DFT results

Crystal  Space group  Case  Functional  Calculated bandgap energy [eV]  measured
Ca4Bi2O  I4/mmm  -  HSE12  1.7  -
hexagonal Au<sub>5</sub>In  P-62m  -  HSE06 hybrid DFT  0.0  -
AlAuB4  P6/mmm  at 3 GPa  HSE06 hybrid DFT  0.0  -
tetragonal NaPbSeF  P4/nmm  -  HSE06 hybrid DFT  2.3  -
orthorhombic Al<sub>4</sub>CO<sub>4</sub>  Cmc2<sub>1</sub>  uniaxial ε_[001] = +1.5%, ε<sub>⊥</sub> = 0  HSE06@PBE  5.0  -
NiAs-type AlAs  P63/mmc  -1% biaxial strain in the (0001) plane  HSE06 hybrid DFT  0.0  unstrained AlAs (cubic, F-43m): band gap = 2.16 eV (indirect)
cubic TiMn<sub>4</sub>Al  F-43m  biaxially strained by -4.5% in the (111) plane, cell otherwise fixed  DFT (PBEsol)  0.0  -
tetragonal V<sub>10</sub>MnCuSi<sub>4</sub>  I-42m  external pressure of 5 GPa  DFT (PBEsol)  0.0  -
tetragonal La<sub>2</sub>CoPt<sub>3</sub>Ge<sub>4</sub>  P-4m2  ferromagnetic (100) planes stacked antiferromagnetically  DFT (PBEsol)  0.0  -
rhombohedral CsSnF<sub>3</sub>  R3c  keeping the CsPbF<sub>3</sub> lattice  DFT (PBEsol)  3.1  -
orthorhombic SrInGaO<sub>4</sub>  Imma  -  MS2  2.0  -
rhombohedral PbZn<sub>6</sub>S<sub>7</sub>  R3m  keeping the CdZn<sub>6</sub>S<sub>7</sub> lattice  HSE06 hybrid DFT  1.5  -